Simulation summary

r²SCAN+rVV10 gives hexagonal SrNiO3 (space group P63/mmc) (+1.5% uniaxial strain along [1-100]) (remark: doubtful) a hole effective mass m$_{h}$* harmonically averaged over directions of 3.703 m₀.
DFT (LDA) gives FePd$_{2}$Cu (space group I4/mmm, No. 139) (↑↑ spin arrangement) a V/N of 12.8 Å³/atom.